Simulation summary

OH/Si(111) (1 ML, atop), surface Si atom (bonded to O and 2 Si, and to O of the adsorbate; 1.4 Å below the adsorbate-free surface's top heavy atom) beside reacted MoO2Cl2 (split into Cl2MoO (on O) and O (on Si)), adsorption density 0.87 nm⁻² by HSE06 ΔSCF on r²SCAN+rVV10 geometries (remark: its lab check passed, but had no case like this; an idealized termination; other products may be lower) → core-level Si 2p3/2 binding energy (from the vacuum level of the adsorbate-free surface, calibrated to one measured line) 105.27 eV, core-level Si 2p3/2 binding-energy shift (relative to the substrate's own line) 1.48 eV
HNMe2 adsorbed on bare Cu(110), coverage 0.93 per nm², intact by rev-vdW-DF2 (remark: the same calculation in r2SCAN+rVV10 missed its lab check) → adsorption energy (negative if bound) -1.10 eV